With MS-B86bl, we obtain for AgSn2 (Fm-3m) an atomic volume of 25.3 Å³/atom.
With HSE06 hybrid DFT, we obtain for Ba2PdCu (#160) a lowest q = 0 optical phonon frequency ν_opt (minus sign if imaginary) of 51.74 cm⁻¹.
Calculations on Ca2LaTaO6 (P21/c) with GGA-PBEsol yield an atomic volume of 13.7 Å³/atom.
With GGA-PBEsol, we obtain for WNi (#123) (with the lattice vectors of WIr) an average DOS within approximately ±0.2 eV of the Fermi level of 1.055 states/eV per atom, an average Fermi velocity of 3.621 10⁵ m/s and a highest spin magnetic moment among all atomic sites of 0.000 Bohr magnetons.
Calculations on TiV (#221) with r2SCAN-L (remark: not the ground state; doubtful) yield an average DOS within approximately ±0.2 eV of the Fermi level of 2.295 states/eV per atom and an average Fermi velocity of 2.979 10⁵ m/s.
Calculations on Sr3Zn2O5 (#71) with MACE-MPA-0 (machine-learned potential) yield an elastic Debye temperature θD of 413.8 K.
Calculations on ZrNbSn (#139) (+3% equibiaxial strain in (110), other strain components zero) with MACE-MPA-0 (machine-learned potential) (remark: without LO-TO splitting) yield a maximum zone-center phonon frequency (no LO-TO splitting) of 196 cm⁻¹.
Calculations on SrPd2GeP (#107) with SCAN (remark: doubtful: it includes the strain energy of another functional's geometry) yield a formation enthalpy of -0.86 eV per atom.